The (10-10) surface of MgAgCl3 (space group P-31m) (22.7 Å film) was studied in r2SCAN, where its electron affinity (EA) equals 3.93 eV.